Simulation summary

1. copper oxide CuO in P42/mmc, under +1% of biaxial strain in the (001) plane: PBEsol density of states within about 0.4 eV of the Fermi level 0.580 states/eV per atom
2. BaSrO2, (11-20) film, about 8 Å thick ({110} on the underlying cubic axes), with Ca for the outermost Ba: r²SCAN electron affinity 1.1 eV
3. WMoS4 in P-6m2, V substituting for W, 1 in 4: r²SCAN+rVV10 (remark: doubtful: it includes the strain energy of another functional's geometry) substitution energy -0.3 eV
4. barium iron titanium oxide BaFe2TiO6 in R3, Ta on the Ti site, 1 in 4: PBE lattice constant a 5.413 Å, lattice constant c 14.62 Å, mean distance from the doped site to its 6 nearest neighbours 2.020 Å, change in volume per atom 1.891 %